First-principles data

Calculations on C₁₆H₈N₂ in P1̄, no. 2 (at p = 2 GPa) with LDA yield a calculated minimum direct band gap of 1.368 eV.
Calculations on ordered Ge₀.₉Si₀.₁ in I4̄, no. 82 with AM05 yield a calculated minimum direct band gap of 0.188 eV.
Calculations on C6H5NO3 in P21/m with rev-vdW-DF2 yield a calculated minimum direct band gap of 2.868 eV.
Calculations on Ba₄Au₂BiP in Pmmm, no. 47 (applied [001]–[010] shear of +2.25%) with r2SCAN yield a calculated minimum direct band gap of 0.818 eV.
With HSE06+D3(BJ), we obtain for C3H6N10Se3 in P1 (at 2 GPa) a calculated minimum direct band gap of 1.000 eV.
With rMGGAC, we obtain for cubic CaSiO₃ perovskite (remark: doubtful: the run may have ended in a false, metastable or unconverged electronic or spin state) a calculated minimum direct band gap of 6.416 eV.
Calculations on ordered PbSe₀.₆Te₀.₄ in C2/m, no. 12 (at p = 1.5 GPa) with mTASK yield a calculated minimum direct band gap of 1.446 eV.
Calculations on SrCaOsH6 in F-43m with revPBE0 yield a calculated minimum direct band gap of 4.649 eV.